Calculated properties

Calculations on CaNi4Ge in Cmmm with DFT (r2SCAN) yield a C11 of 199 GPa, a C12 of 83.6 GPa, a C13 of 100 GPa, a C22 of 229 GPa, a C23 of 100 GPa and a C33 of 281 GPa.

With r2SCAN+rVV10, we obtain for As1 Ni1 Te4 in P2/m, #10 an interband part of Im ε(ω) at a photon energy of 0.5 eV of 52, an interband part of Im ε(ω) at a photon energy of 0.75 eV of 47, an interband part of Im ε(ω) at a photon energy of 1 eV of 36, an interband part of Im ε(ω) at a photon energy of 1.25 eV of 33, an interband part of Im ε(ω) at a photon energy of 1.5 eV of 26 and an interband part of Im ε(ω) at a photon energy of 2 eV of 18.

Calculations on Mg3Pt in P63/mmc with DFT (r2SCAN) yield a C11 of 120 GPa, a C12 of 68.7 GPa, a C13 of 42.8 GPa, a C33 of 141 GPa and a C44 of 16.6 GPa.

With DFT (r2SCAN), we obtain for V4Ru5In in P4/mmm an unscreened intraband plasma energy of 3.31 eV, a lowest of the three principal unscreened plasma energies of 1.42 eV, a lowest-energy plasmon of 11.99 eV, a solar absorptance at zero transmittance of 38 %, a T_lum (film thickness 10 nm) of 11 % and an energy width ΔE of the hyperbolic window of 0.00 eV.